First-principles data

polar Pca2₁ phase of HfO₂ with 6.25 cat.% Al and 6.25 cat.% Ta, (001) film at -2% biaxial strain, one quasi-random Hf28Al2Ta2O64 cell, single domain, axis 1 the long one and 3 along the polarization as counted from fluorite
functional: r2SCAN+rVV10
remark: not checked against measurements
piezoelectric constant d33,f of a clamped film (along its normal): -1.98 pm/V

Si–O bond cleavage in Si(OH)₃-OGe(OH)₃ (a cluster model of SiGe oxide) by aqueous OH⁻, 3 further explicit waters, etchant at 1 mol/L, associative path
functional: ωB97M-V/SMD//B3LYP-D4
remark: this method missed its lab check
electronic energy of the reactant complex relative to the separated reactants: -112.5 kJ/mol
electronic energy of the first transition state relative to the separated reactants (Si-O forms and H transfer): -68.0 kJ/mol
electronic energy of the intermediate relative to the separated reactants (adduct): -103.4 kJ/mol
electronic energy of the second transition state relative to the separated reactants (Si-O breaks): -71.3 kJ/mol
electronic energy of the product complex relative to the separated reactants: -105.7 kJ/mol